DFT results

## the first transition state in the aqueous cleavage of the Si-N bond of SiF3-NHCH3 (a cluster model of SiCN) by water, 3 further explicit waters, in pure water, associative path; at this point: Si-O forms
ωB97M-V/SMD//B3LYP-D4 results
Wiberg bond index (WBI) for the Si-N bond to the departing group: 0.88
IAO partial charge of the central Si: 2.06 e
charge of the departing N atom in the intrinsic atomic orbital basis: -0.90 e
Wiberg index of the developing Si···O bond: 0.03